Computed values

Q: What does RPBE//r2SCAN+rVV10 give for a neutral Ge atom on Ga's site in H-covered GaP(001)-2×2 (one H on each dimer, 1.18 nm² cell) (remark: r2SCAN+rVV10 missed its lab check)?
A: The segregation energy from the tenth atomic layer to the second atomic layer (negative if favourable) is -0.42 eV, the segregation energy from the tenth atomic layer to the fourth atomic layer (negative if favourable) is -0.16 eV, the segregation energy from the tenth atomic layer to the sixth atomic layer (negative if favourable) is -0.04 eV and the segregation energy from the tenth atomic layer to the eighth atomic layer (negative if favourable) is -0.06 eV.